{"compound": "MeOH adsorbed on hydroxylated anatase TiO2(001), with 4.7 terminal OH per nm²", "system": "undissociated, 0.78 molecules/nm²", "method": "r²SCAN+rVV10", "remark": "the real surface's reconstruction is left out", "deformation energy of the surface [eV]": 0.17, "deformation energy of the adsorbate [eV]": 0.02, "interaction energy of the deformed adsorbate and surface [eV]": -1.04, "nonlocal dispersion term of the adsorption energy [eV]": -0.14, "zero-point energy change on adsorption [eV]": 0.07, "highest harmonic wavenumber of the adsorbate [cm-1]": 3377}
{"compound": "Hf(OMe)4 adsorbed on Ru(0001), with a quarter layer of O in hcp hollows (2×2)", "system": "coverage 0.99 per nm², intact", "method": "r²SCAN+rVV10", "deformation energy of the surface [eV]": 0.37, "deformation energy of the adsorbate [eV]": 1.77, "interaction energy of the deformed adsorbate and surface [eV]": -5.02, "nonlocal dispersion term of the adsorption energy [eV]": -1.01}
{"compound": "butanal adsorbed on amorphous SiO2 with 4.1 OH per nm²", "system": "undissociated, 0.69 molecules/nm²", "method": "r²SCAN+rVV10", "remark": "one small patch, and a learned potential made the glass; the surface is metastable, as it has a lower form; at best metastable, as a reacted form is lower in r2SCAN+rVV10", "deformation energy of the surface [eV]": 0.19, "deformation energy of the adsorbate [eV]": 0.03, "interaction energy of the deformed adsorbate and surface [eV]": -1.41, "nonlocal dispersion term of the adsorption energy [eV]": -0.38}
{"compound": "SiH3(NMe2) adsorbed on fluorinated monoclinic ZrO2(-111), with 18.0 F per nm²", "system": "undissociated, 0.75 molecules/nm²", "method": "r²SCAN+rVV10", "remark": "the surface is metastable, as it has a lower form; a bond of the surface opens", "deformation energy of the surface [eV]": 1.02, "deformation energy of the adsorbate [eV]": 0.37, "interaction energy of the deformed adsorbate and surface [eV]": -2.19, "nonlocal dispersion term of the adsorption energy [eV]": -0.44}
{"compound": "RuCp2 adsorbed on Mo(110), with half a layer of O in threefold hollows (2×1)", "system": "coverage 0.89 per nm², intact", "method": "r²SCAN+rVV10", "deformation energy of the surface [eV]": 0.03, "deformation energy of the adsorbate [eV]": 0.02, "interaction energy of the deformed adsorbate and surface [eV]": -0.86, "nonlocal dispersion term of the adsorption energy [eV]": -0.54}
{"compound": "atomic F adsorbed on GaN(10-10), with one NH2 on each top Ga and one H on each top N", "system": "coverage 1.01 per nm²", "method": "r²SCAN+rVV10", "remark": "at best metastable, as a reacted form is lower in r2SCAN+rVV10", "deformation energy of the surface [eV]": 1.67, "interaction energy of the deformed adsorbate and surface [eV]": -4.14, "nonlocal dispersion term of the adsorption energy [eV]": -0.08, "zero-point energy change on adsorption [eV]": 0.04, "highest harmonic wavenumber of the adsorbate [cm-1]": 247}
{"compound": "CF4 adsorbed on amorphous Al2O3 with 7.2 F per nm²", "system": "coverage 0.90 per nm², intact", "method": "r²SCAN+rVV10", "remark": "one small patch, and a learned potential made the glass; the surface is metastable, as it has a lower form", "deformation energy of the surface [eV]": 0.05, "deformation energy of the adsorbate [eV]": 0.06, "interaction energy of the deformed adsorbate and surface [eV]": -0.53, "nonlocal dispersion term of the adsorption energy [eV]": -0.19, "zero-point energy change on adsorption [eV]": 0.02, "highest harmonic wavenumber of the adsorbate [cm-1]": 1310}
{"compound": "Al(NMe2)3 adsorbed on hydroxylated monoclinic HfO2(-111), with 2.3 terminal OH and 2.3 bridging OH per nm²", "system": "undissociated, 0.76 molecules/nm²", "method": "r²SCAN+rVV10", "deformation energy of the surface [eV]": 1.49, "deformation energy of the adsorbate [eV]": 2.48, "interaction energy of the deformed adsorbate and surface [eV]": -7.53, "nonlocal dispersion term of the adsorption energy [eV]": -0.85}
{"compound": "phenol adsorbed on bare cubic TaN(100), distorted", "system": "coverage 0.65 per nm², intact", "method": "r²SCAN+rVV10", "remark": "the thin slab distorts; the surface is metastable, as it has a lower form", "deformation energy of the surface [eV]": 0.86, "deformation energy of the adsorbate [eV]": 2.32, "interaction energy of the deformed adsorbate and surface [eV]": -5.37, "nonlocal dispersion term of the adsorption energy [eV]": -0.71}
{"compound": "SO2 adsorbed on bare NiAl(110)", "system": "coverage 1.08 per nm², intact", "method": "r²SCAN+rVV10", "deformation energy of the surface [eV]": 0.45, "deformation energy of the adsorbate [eV]": 1.74, "interaction energy of the deformed adsorbate and surface [eV]": -4.64, "nonlocal dispersion term of the adsorption energy [eV]": -0.28, "zero-point energy change on adsorption [eV]": 0.03, "highest harmonic wavenumber of the adsorbate [cm-1]": 823}
{"compound": "Si2H6 adsorbed on the clean Co(0001) surface", "system": "undissociated, 1.19 molecules/nm²", "method": "r²SCAN+rVV10", "remark": "partly dissociated, with a bond stretched by over 18%; at best metastable, as a reacted form is lower in r2SCAN+rVV10", "deformation energy of the surface [eV]": 0.22, "deformation energy of the adsorbate [eV]": 3.48, "interaction energy of the deformed adsorbate and surface [eV]": -7.31, "nonlocal dispersion term of the adsorption energy [eV]": -0.52}
{"compound": "ZrCl4 on β-Si3N4(0001) with surface coverages of 6.0 OH/nm² and 6.0 NH/nm²", "system": "undissociated, 0.67 molecules/nm²", "method": "r²SCAN+rVV10", "remark": "the surface is metastable, as it has a lower form; a bond of the surface opens", "deformation energy of the surface [eV]": 1.96, "deformation energy of the adsorbate [eV]": 1.70, "interaction energy of the deformed adsorbate and surface [eV]": -5.07, "nonlocal dispersion term of the adsorption energy [eV]": -0.42, "zero-point energy change on adsorption [eV]": 0.02, "highest harmonic wavenumber of the adsorbate [cm-1]": 424}
{"compound": "Ru(EtCp)2 adsorbed on bare W(110)", "system": "undissociated, 0.88 molecules/nm²", "method": "r²SCAN+rVV10", "remark": "partly dissociated, with a bond stretched by over 18%", "deformation energy of the surface [eV]": 0.47, "deformation energy of the adsorbate [eV]": 7.62, "interaction energy of the deformed adsorbate and surface [eV]": -11.77, "nonlocal dispersion term of the adsorption energy [eV]": -1.38}
{"compound": "H2O adsorbed on Cl-terminated Si(111), with one Cl on each top Si atom", "system": "undissociated, 0.87 molecules/nm²", "method": "r²SCAN+rVV10", "deformation energy of the surface [eV]": 0.00, "deformation energy of the adsorbate [eV]": 0.00, "interaction energy of the deformed adsorbate and surface [eV]": -0.14, "nonlocal dispersion term of the adsorption energy [eV]": -0.06, "zero-point energy change on adsorption [eV]": 0.03, "highest harmonic wavenumber of the adsorbate [cm-1]": 3893}
{"compound": "atomic H/Cu2O(111), clean surface", "system": "areal density of adsorbates: 0.81 nm⁻²", "method": "r²SCAN+rVV10", "remark": "distant slab atoms move, so it may depend on the cell's size; the surface is metastable, as it has a lower form", "deformation energy of the surface [eV]": 0.24, "interaction energy of the deformed adsorbate and surface [eV]": -2.62, "nonlocal dispersion term of the adsorption energy [eV]": -0.03, "zero-point energy change on adsorption [eV]": 0.18, "highest harmonic wavenumber of the adsorbate [cm-1]": 1748}
{"compound": "NF3 adsorbed on bare amorphous InGaZnO4", "system": "coverage 0.86 per nm², intact", "method": "r²SCAN+rVV10", "remark": "one small patch, and a learned potential made the glass; at best metastable, as a reacted form is lower in r2SCAN+rVV10", "deformation energy of the surface [eV]": 0.02, "deformation energy of the adsorbate [eV]": 0.03, "interaction energy of the deformed adsorbate and surface [eV]": -0.55, "nonlocal dispersion term of the adsorption energy [eV]": -0.19, "zero-point energy change on adsorption [eV]": 0.03, "highest harmonic wavenumber of the adsorbate [cm-1]": 1079}